First-principles data

Q: What does HSE06 with spin–orbit coupling give for electrons in monoclinic LaBiO4 (No. 15)?
A: The S (900 K, doping 1e+18 cm⁻³) is -539 uV/K, the S (900 K, doping 1e+19 cm⁻³) is -342 uV/K and the S (900 K, doping 1e+20 cm⁻³) is -162 uV/K.